Calculated properties

When an O_i^× center in SnLa5Ge2 (space group Fmmm) (32 atoms/cell) is calculated with DFT-LDA, the electronic DOS in a window of about ±0.4 eV centered on the Fermi energy is 0.978 states/eV per atom.